{"compound": "GaZnMn2Ge2", "space_group": "No. 63", "method": "vdW-DF-cx", "remark": "doubtful: it includes the strain energy of another functional's geometry", "formation energy [eV per atom]": -0.07}
{"compound": "RbGaO2", "space_group": "I-42d", "method": "HSEsol", "theoretical smallest direct gap [eV]": 4.928}
{"compound": "Ga2ZnMgSr", "space_group": "No. 119", "system": "pressure: 4 GPa", "method": "r2SCAN+D3(BJ)", "theoretical band gap [eV]": 0.00}
{"compound": "B7NP6", "space_group": "No. 119", "system": "[001] axis strained uniaxially by -3.6%", "method": "r2SCAN", "volume [Å³ per atom]": 10.6}
{"compound": "Sn3Pd6SrBa2", "space_group": "No. 12", "method": "PET-MAD-S 1.6 (machine-learned potential)", "shear modulus (Hill average) [GPa]": 23.14, "Young's modulus (Hill average) [GPa]": 60.90, "highest zone-centre vibration of the computed cell [cm⁻¹]": 193.0, "energy of mixing from BaPd2Sn and SrPd2Sn in the R-3m structure [meV/atom]": 5.334, "Poisson's ratio (Hill average)": 0.316, "longitudinal speed of sound in a polycrystal [km/s]": 3.400}
{"compound": "VW2Ta3", "space_group": "No. 123", "method": "PET-OMat-S (machine-learned potential)", "lowest optical phonon at the zone centre (negative if imaginary) [cm⁻¹]": 62.62}
{"compound": "Zn4TeSe3", "space_group": "No. 215", "method": "PBEsol", "formation energy [eV per atom]": -0.58}
{"compound": "Al2ZnCu4Hf", "space_group": "No. 123", "method": "r2SCAN", "density [g/cm³]": 8.284, "mean distance to the nearest neighbour [Å]": 2.588, "lattice constant a [Å]": 4.104, "lattice constant c [Å]": 6.571, "mean distance from the Hf site to its 12 nearest neighbours [Å]": 2.778}
{"compound": "Rh3NbTi2", "space_group": "No. 123", "method": "r2SCAN+SOC", "remark": "doubtful: it includes the strain energy of another functional's geometry", "formation energy [eV per atom]": -0.70}
{"compound": "Ga2Al2N3As", "space_group": "No. 8", "method": "r2SCAN", "volume [Å³ per atom]": 13.3}
{"compound": "hexagonal WC", "system": "-1.5% (11-20) biaxial strain", "method": "HSE06", "density of states within about 0.2 eV of the Fermi level [states/eV per atom]": 0.095, "energy relative to the unstrained cell [meV/atom]": 14.99, "mean in-plane stress, positive in tension [GPa]": -16.06}
{"compound": "Al6PAs2Sb3", "space_group": "P3m1", "system": "-1.5% biaxial strain in the (0001) plane", "method": "r2SCAN", "strain normal to the (0001) plane [%]": 0.667}
{"compound": "RhLiRbCsBr6", "space_group": "No. 156", "method": "PET-OMAD-S (machine-learned potential)", "formation energy [eV per atom]": -1.35}
{"compound": "Ra2HgSeO6", "space_group": "Fm-3m", "method": "HSE06", "remark": "doubtful", "theoretical smallest direct gap [eV]": 0.229}
{"compound": "BiAuOSe", "space_group": "No. 129", "method": "r2SCAN+D3(BJ)", "density [g/cm³]": 11.14, "mean distance to the nearest neighbour [Å]": 2.566, "lattice constant a [Å]": 3.937, "lattice constant c [Å]": 9.637, "mean distance from the Au site to its 8 nearest neighbours [Å]": 2.798}
{"compound": "Zn4MgSSe4", "space_group": "No. 160", "method": "r2SCAN", "electron effective mass [electron masses]": 0.16}
{"compound": "beta-AuSe", "system": "[001] axis strained uniaxially by +0.5%", "method": "r2SCAN+D3(BJ)", "longest distance from Se to its first shell of neighbours [Å]": 2.498}
{"compound": "RhCu2Ga", "space_group": "P4/mmm", "method": "SevenNet-0 (machine-learned potential)", "lowest optical phonon at the zone centre (negative if imaginary) [cm⁻¹]": 105.4}
{"compound": "HfSn2GeAs4", "space_group": "No. 8", "method": "HSE06", "volume [Å³ per atom]": 29.2}
{"compound": "Al3PtWTi", "space_group": "No. 38", "method": "PBEsol", "formation energy [eV per atom]": -0.48}
{"compound": "BiAl5As2Se3", "space_group": "No. 25", "method": "r2SCAN", "volume [Å³ per atom]": 25.7}
{"compound": "La3PS2", "space_group": "No. 71", "method": "HSE06", "remark": "without LO-TO splitting", "highest zone-center phonon [cm⁻¹]": 273}
{"compound": "SrNbO3", "space_group": "Imma", "method": "HISS", "density of states within about 0.4 eV of the Fermi level [states/eV per atom]": 0.222}
{"compound": "InMgP", "space_group": "No. 156", "method": "SCAN", "density of states within about 0.2 eV of the Fermi level [states/eV per atom]": 0.132}